Computed values

crystal; case; theory; remark; log₁₀ of uptake rate on TiN(100) over Si3N4 (lower limit, 150 °C); log₁₀ of uptake rate on TiN(100) over Si3N4 (lower limit, 250 °C); upper limit of the base-10 logarithm of the uptake rate on TiN(100) relative to Si3N4 at 150 °C; upper limit of the base-10 logarithm of the uptake rate on TiN(100) relative to Si3N4 at 250 °C
clean TiN(100) vs. amorphous Si3N4 (4.3 NH2/nm², 4.3 NH/nm²); "initial uptake of tricarbonyl(trimethylenemethane)ruthenium after the inhibitor hexanethiol (100 Pa; a full layer wherever it stays), precursor at 10 Pa"; transition-state theory on optB88-vdW//r2SCAN+rVV10 (no better than guessing on published processes); "r2SCAN+rVV10 missed its lab check on sticking probabilities; first steps on ideal surfaces, not a film's selectivity; one patch of a glass that a learned potential made; the limits are for a further step that takes 1 s or no time; the slab has a lower form; this approach missed its lab check on selectivity; uptake on Si3N4 is rough; uptake on TiN(100) may be too low"; -76.8; -62.5; -72.0; -57.2